First-principles data

oxidative addition Ni(CO)$_{3}$(g) + H$_{2}$O(g) → NiH(OH)(CO)$_{3}$(g) / ωB97X-D3(BJ) / Hirshfeld charge on Ni in the product 0.04 e
gas-phase reaction PH2(vinyl) → PH + C2H4 / transition-state theory on r²SCAN-D4//PBE0-D3(BJ) (remark: not checked against measurements; the saddle lies below the separated products; the products need a change of spin) / base-10 logarithm of the high-pressure limiting rate constant (in s⁻¹) at 200 °C -7.2 / base-10 logarithm of the high-pressure limiting rate constant (in s⁻¹) at 300 °C -3.6 / base-10 logarithm of the high-pressure limiting rate constant (in s⁻¹) at 400 °C -1.0
otherwise hydrogen-terminated Si(110) surface, band of the antisymmetric Si-H stretch of SiH3 bonded to Si (one mode per cell) at the reacting site after the step Si2H6(g) → Si2H5* + H* (at two bonded surface atoms (bare Si and bare Si)), computational cell 1.3 nm² in area / DFT (PBEsol) (remark: the product may have lower forms) / harmonic frequency ω 2157 1/cm
amorphous GaZnO_x (Ga/Zn = 1/1), Ga atom (bonded to 5 O; 3.79 Å from the defect) at an O vacancy holding one H (charge -1; as H on metal; the missing O was bonded to 2 Ga and 2 Zn; nearest metals Ga at 1.3 Å, Zn at 1.8 Å, Zn at 2.1 Å, Zn at 3.2 Å and Zn at 3.4 Å) / LAK on r²SCAN geometries (remark: such values missed their lab check; a learned potential made the glass; metals trap two of the electrons, and in HSE06 such forms are almost never as stable as charge +1) / ⁷¹Ga NMR quadrupolar coupling parameter C_Q 21.2 MHz
reaction MoCl4* + Si* → MoCl3* + SiCl* on Si-terminated hexagonal MoSi2(10-11) / r²SCAN+rVV10//rev-vdW-DF2 (remark: this method puts whole depositions too far uphill; the surface itself rearranges) / ΔE$_{rxn}$ (species adsorbed separately) -0.74 eV
SiMe3(NMe2) adsorbed on TiN(111), with a full layer of O in the places of the next N, and H on one O in three, undissociated, 1.08 molecules/nm² / r²SCAN+rVV10 (remark: an idealized termination) / slab deformation energy 0.29 eV / adsorbate strain energy (distortion/interaction analysis) 0.10 eV / interaction energy of adsorbate and substrate frozen in their adsorbed geometries -1.59 eV / change in nonlocal dispersion energy on adsorption -0.54 eV
W (110), bare, reaction TaCl5 → TaCl4* + Cl* at a full inhibitor layer of (dimethylamino)trimethylsilane (bound by SiMe3(NMe2) → SiC5H14N* + ½ H2; 2.0 per nm²), less one molecule per cell,, 1.48 nm² supercell, gas pressure 10 Pa / transition-state theory on r²SCAN+rVV10 (remark: not checked against measurements; with estimated vibrations) / Arrhenius activation energy of the surface reaction starting from the adsorbed state at 400 °C 0.94 eV / log10(A / s⁻¹) for the reaction from the adsorbed state at 400 °C 13.2 / decadic logarithm of the rate coefficient in s⁻¹ for reaction out of the adsorbed state at 400 °C 6.2 / log10 of the reverse rate constant in s⁻¹ at 400 °C 3.7 / log10 of forward reaction events per site per second at 400 °C, disregarding the reverse reaction 4.0
initially clean β-Si$_{3}$N$_{4}$(10$\bar{1}$0) with 6.0 Cl/nm² adsorbed, periodic surface cell, 1.32 nm² in area / HSE06//r²SCAN+rVV10 (remark: a rebuilt layer, which a real surface needn't reach) / valence band maximum of the slab's upper half relative to vacuum -7.05 eV / conduction band edge of the slab's upper half on the absolute (vacuum) scale -2.78 eV
La_Hf–V_O pair at the 180° domain wall lying in the (010) plane of the polar o-phase (Pca2₁) of HfO$_{2}$, same sign of tetragonal distortion in both domains, no polar-layer offset, defect of charge +1 at fractional coordinates (0, 0, 0) and (-0.25, -0.25, -0.25) of the paraelectric parent, 3-coordinated oxygen site, wall area 53 Å² per defect / HSE06 on r²SCAN+rVV10 geometries (remark: not checked against measurements; the defect's form is only metastable; uncorrected for its images' field, which can attract the wall; the defect changes its form as the wall passes) / energy difference between the two domains (absolute value) 0.271 eV
amorphous In-Ga-Zn oxide (In:Ga:Zn = 2:1:3), Zn atom (neighbours O at 1.85, 1.95 and 2.01 Å; nearest metal Zn at 3.03 Å; 3.72 Å from the defect) at an O vacancy holding one H (charge 0; as H on metal; the missing O was bonded to 3 In and 1 Zn; nearest metals In at 2.0 Å, In at 2.1 Å, Zn at 2.4 Å, Zn at 3.2 Å and Zn at 3.2 Å) / r2SCAN meta-GGA (remark: not checked against measurements; a learned potential made the glass; it may ionize in a larger cell; the isotropic part lacks core polarization; this form is never the stable one in HSE06) / ⁶⁷Zn isotropic hf coupling 132 MHz / smallest-magnitude ⁶⁷Zn A-tensor principal component 123 MHz / intermediate-magnitude principal component of the zinc-67 hyperfine interaction 128 MHz / largest-magnitude principal component of the zinc-67 hyperfine interaction 145 MHz
an adlayer of MoCp on Mo/N-terminated β-Mo2N(001), 1.62 nm² cell / optB88-vdW//rev-vdW-DF2 (remark: not checked against measurements) / E$_{form}$ per adsorbate (mean, 0.6 nm⁻², reference states Mo(s), CH$_{4}$(g), H$_{2}$(g)) 4.98 eV / E$_{form}$ per adsorbate (mean, 1.9 nm⁻², reference states Mo(s), CH$_{4}$(g), H$_{2}$(g)) 4.69 eV / E$_{form}$ per adsorbate (mean, 3.1 nm⁻², reference states Mo(s), CH$_{4}$(g), H$_{2}$(g)) 4.72 eV / E$_{form}$ per adsorbate (mean, 3.7 nm⁻², reference states Mo(s), CH$_{4}$(g), H$_{2}$(g)) 4.79 eV / E$_{form}$ per adsorbate (mean, 4.3 nm⁻², reference states Mo(s), CH$_{4}$(g), H$_{2}$(g)) 5.08 eV / E$_{form}$ per adsorbate (mean, 4.9 nm⁻², reference states Mo(s), CH$_{4}$(g), H$_{2}$(g)) 5.40 eV
gaseous HfCpH2⁺, cation of: (cyclopentadienyl)dihydridohafnium / ωB97M-V//ωB97X-D3(BJ) / GS spin multiplicity 1
gas-phase ion-pair formation e⁻ + Ir(Me-amd)(CO) → Ir(CO)⁺ + Me-amd⁻ + e⁻, Me-amd: N,N'-dimethylacetamidinato / B2GP-PLYP-D3(BJ)//ωB97X-D3(BJ) (remark: not checked against measurements) / 0 K thermochemical limit for the reaction 10.75 eV
hexagonal La$_{2}$O$_{3}$ (P$\bar{3}$m1), La monovacancy (V$_{La}$), charge 0, spin 1/2, about C1 symmetry, nucleus: La with 7 O at 2.27 to 2.93 Å, 4.74 Å from the atom with the most spin / PBEsol on HSE06 geometries (remark: a lower, rearranged state exists; the state is in doubt) / local spin population from Voronoi analysis 0.002 electrons
monoclinic ZrO$_{2}$ (P2$_{1}$/c), Os substitutional on Zr (Os$_{Zr}$), total magnetic moment 2 μB for q = 0 and 1 μB for q = -1 / r2SCAN meta-GGA (remark: this method missed its lab check) / acceptor level (0/-) above E$_{v}$ 2.88 eV / acceptor level (0/-) below E$_{c}$ 1.27 eV
gas-phase reaction HfCpBr3 → HfCpBr2 + Br / a collision-limit estimate on ωB97M-V//PBE0-D3(BJ) (remark: not checked against measurements) / log10(k∞,max/s⁻¹) at 200 °C -28.3 / log10(k∞,max/s⁻¹) at 300 °C -20.4 / log10(k∞,max/s⁻¹) at 400 °C -14.9
antipolar Pbca ZrO$_{2}$ with cation-site fractions of 6.25% Mo and 3.12% compensating vacancies, 0 GPa, Zr$_{29}$Mo$_{2}$O$_{64}$ quasirandom supercell, single configuration / r2SCAN meta-GGA (remark: not checked against measurements) / relative energy (polar Pca2_1 phase = 0) 0.3 meV per formula unit
[Fe(C$_{6}$H$_{5}$O$_{7}$)(H$_{2}$O)$_{3}$] dissolved in water, octahedral, sextet, ligand bound by 1 alcohol O and 2 carboxyl O, protonated at carboxyl O; ligand, in any protonation state: citrate / B3LYP-D4/C-PCM with no outer waters / O–H bond length for the most positively charged H 0.972 Å / zero-point vibrational energy 503.1 kJ/mol / coordination number of Fe 6
zinc-blende GeSi (F-43m), Zr on Ge's site, ordered model, neutral, Zr relaxed off the site, 1e20 defects/cm³ / PBEsol (partly with r²SCAN force constants) + T-matrix and Boltzmann transport (remark: the same calculation in r2SCAN missed its lab check; from a small supercell, whose images affect the defect strongly; the real, disordered material conducts heat much less well) / average phonon-defect scattering rate at 0.5 THz 0.057 ns⁻¹ / average phonon-defect scattering rate at 1 THz 1.0 ns⁻¹ / average phonon-defect scattering rate at 1.5 THz 7.5 ns⁻¹ / average phonon-defect scattering rate at 2 THz 90 ns⁻¹ / average phonon-defect scattering rate at 3 THz 92 ns⁻¹ / average phonon-defect scattering rate at 4 THz 76 ns⁻¹
aqueous oxidation of the Si-Si bond of SiH(OH)-SiH2 in the ring SiH(OH)(SiH2)4 (a cluster model of amorphous silicon) by HO2⁻, extra explicit H2O: 3, etchant: 1 mol/L, reaction type: multistep oxidation / ωB97M-V/C-PCM//B3LYP-D4 (remark: this method missed its lab check) / Gibbs free energy of the reactant complex relative to the separated reactants at 25 °C -19.5 kJ/mol / ΔG$_{TS1}$ relative to the sum of the isolated reactants (Si–O bond making, T = 25 °C) 5.7 kJ/mol / relative Gibbs energy of the intermediate adduct (25 °C, separated reactants taken as zero) -15.6 kJ/mol / G(TS2) − G(separated reactants) for Si–O bond making, Si–Si and O–O bond breaking and H transfer at 25 °C -2.2 kJ/mol / Gibbs free energy of the product complex relative to the separated reactants at 25 °C -541.9 kJ/mol
the reaction cyclo[C(C(CH2)2)CCHC(CH3)CHCH]* + O* → cyclo[C(C(CH)(CH2))CCHC(CH3)CHCH]* + OH* on Ru(10-15) / r²SCAN+rVV10//rev-vdW-DF2 (remark: not checked against measurements) / ΔE$_{rxn}$ (species adsorbed separately) 0.03 eV
gaseous TaF5(PMe3), name: pentafluoro(trimethylphosphine)tantalum / ωB97X-D3(BJ) / Hirshfeld charge on Ta 0.80 e / minimum Hirshfeld charge on a single F atom -0.24 e / most positive F net atomic charge by Hirshfeld partitioning -0.22 e / Hirshfeld charge on the trimethylphosphine ligand 0.38 e
amorphous InGaZnO4 of low density (4.75 g/cm³), O atom (bonded to 3 In; 3.95 Å from the defect) at interstitial H (charge -1; as a hydroxyl; nearest metals Ga at 2.5 Å, Zn at 2.5 Å, Ga at 2.9 Å, Zn at 2.9 Å and Zn at 3.2 Å) / r2SCAN meta-GGA (remark: such values missed their lab check; a learned potential made the glass; metals trap two of the electrons, and in HSE06 such forms are almost never as stable as charge +1; includes a lasting rearrangement of the glass) / ¹⁷O NMR quadrupolar coupling parameter C_Q -5.01 MHz / electric field gradient asymmetry parameter 0.81
interstitial H at the coincidence interface of Si-terminated NiSi2(111) with Ti-terminated TiN(111), most energetically favourable site, 1 impurity atom per 0.88 nm², cell matching 7:12, misorientation 10.9°, strain on TiN -2.8%/-2.8% / r2SCAN meta-GGA (remark: an idealized interface, with no sites tried inside the TiN) / smallest H-Ti spacing around the H solute 1.85 Å / smallest H-Ni spacing around the H solute 2.33 Å / smallest H-Si spacing around the H solute 2.50 Å / Bader charge on the H solute atom -0.61 e / V$_{Voronoi}$ of the H solute 9.8 Å3